| Compound | Space group | System | Functional | Remark | Surface energy σ [J m⁻²] |
|---|---|---|---|---|---|
| Mo2W2Ta3(0 1 0) surface | P-1 | t_film = 6.0 Å | r2SCAN | doubtful: a label or description may not fit the structure that was computed | 3.62 |
| Y4SiGeS2(1 0 0) surface | I-4m2 | t_film = 5.6 Å | MACE-MPA-0 (machine-learned potential) | - | 0.81 |